Simulation summary

Calculations on Rb6AsBi [P-6m2, #187] with optB88-vdW yield a DOS within ~0.4 eV of EF of 0.877 states/eV per atom.

Calculations on a (010) slab of Zr3Co2Ga4 [C2/m, #12] (8.1 Å slab) with PBEsol yield a surface energy of 2.06 J m⁻².

With HSE06, we obtain for P incorporated on the As sublattice in Ba2ScAsO6 [Fm-3m, #225] (1-in-4 replacement) a theoretical maximum gap around the Fermi energy of 4.430 eV and a theoretical energy gap between occupied and unoccupied states of 4.430 eV.

Calculations on YAlO3 [Pmc2_1, #26] with PBEsol (remark: without LO-TO splitting) yield an ω_max(Γ) of 803 cm⁻¹.

With r2SCAN, we obtain for a two-dimensional structure of As2S2Se an a of 9.654 Å, a lattice parameter b of 11.70 Å and a thickness t measured between outermost atomic centres of 3.462 Å.

Calculations on a two-dimensional structure of Hf2STe3 [C2/m, #12] (1L) with r2SCAN+D3(BJ) yield a cleavage energy Ecl of 0.27 J m⁻².

Calculations on the neutral Ni vacancy (4-fold site) in AgNi5Te8 [I-4m2, #119] (28 atoms per supercell) with optB86b-vdW yield a DOS within ~0.4 eV of EF of 0.633 states/eV per atom.

With LDA, we obtain for Nb incorporated on the Hf sublattice in BaHfS3 [Cmmm, #65] (1-in-6 replacement) (remark: doubtful) a net spin magnetisation per cell of 0.482 μ_B and a largest local spin magnetic moment μ_spin of 0.257 μ_B.

Calculations on I incorporated on the Se sublattice (next to 2 Bi and 1 Sb) in BiSbSe2Te [P-1, #2] (1-in-12 replacement) with LDA (remark: doubtful: it includes the strain energy of another functional's geometry) yield a substitution energy E_sub of -0.01 eV.

Calculations on PtRh2CoAl4 [C2/m, #12] with SG4 yield an atomic volume of 13.0 A^3/atom.

Calculations on Na incorporated on the Zr sublattice in m-ZrO2 (1-in-8 replacement) with r2SCAN+rVV10 yield a net spin magnetisation per cell of 3 μ_B and a largest local spin magnetic moment μ_spin of 0.803 μ_B.

With PET-OMat-S (machine-learned potential), we obtain for Se substituting for Te in La2NTe [Cccm] (1 in 8) a substitution energy E_sub of -0.32 eV.

With PBEsol, we obtain for V substituting for Os in K2OsBr6 [I4/m] (1 in 4) a DOS within ~0.4 eV of EF of 0.459 states/eV per atom, a spin polarisation in the vicinity of the Fermi level of -33.56 %, a net spin magnetisation per cell of 7.474 μ_B and a largest local spin magnetic moment μ_spin of 1.293 μ_B.

Calculations on AlSb [P4_2/mnm, #136] with TASK yield a hole effective mass (harmonic mean over directions) of 0.355 m₀. In experiments on AlSb (F-43m), the hole mass is 0.4 m_e (mean value).

Calculations on a (110) slab of Sc2TiAs3 [I4/mmm, #139] (5.3 Å slab) with PBEsol yield a DOS within ~0.2 eV of EF of 0.426 states/eV per atom.

With PBEsol+DMFT, we obtain for Ir incorporated on the Si sublattice in gupeiite (Fe3Si) (1-in-8 replacement) a max. long-lived d moment (PM state) of 2.307 μ_B and a largest equal-time local magnetic moment of any d shell of 2.596 μ_B.

With HSE06, we obtain for Sb incorporated on the Te sublattice (site 1 of 2) in SrSn2Te3 [C2/m, #12] (1-in-15 replacement) (remark: doubtful: the cells may differ in a second way, such as a distortion that only some of them made, so their differences needn't come from the stated change) a theoretical maximum gap around the Fermi energy of 0.999 eV and a theoretical energy gap between occupied and unoccupied states of 0.000 eV.

With SOGGA, we obtain for a (101) slab of YSc2Ir3 [P4/mmm, #123] (12.3 Å slab) (remark: doubtful: it includes the strain energy of another functional's geometry) a surface energy of 2.31 J m⁻².

With r2SCAN, we obtain for Br incorporated on the I sublattice in a sheet of Ca2MnI6 (1-in-24 replacement) an electron affinity (EA) of 3.45 eV.

Calculations on Ba6Os2N6O [R-3] with HISS (remark: doubtful: the cell isn't fully relaxed) yield a DOS within ~0.4 eV of EF of 0.304 states/eV per atom, a spin polarisation in the vicinity of the Fermi level of 60.98 % and a largest local spin magnetic moment μ_spin of 0.531 μ_B.

With r2SCAN, we obtain for Rb incorporated on the Ba sublattice (10-fold site) in Ba3AlO5 [I4/mcm, #140] (1-in-24 replacement) a DOS within ~0.4 eV of EF of 0.851 states/eV per atom.

With vdW-DF-cx, we obtain for La5Ga2 [C2/c, #15] (remark: doubtful: it includes the strain energy of another functional's geometry) a heat of formation of -0.30 eV/atom.

With rVV10, we obtain for a two-dimensional structure of PbCdI4 [C2/m, #12] (2L) an average electron effective mass of 0.35 m₀.

Calculations on a (001) slab of CoTi2S4 [C2/m, #12] (5.1 Å slab) with HSE06 yield a work function Φ of 5.18 eV.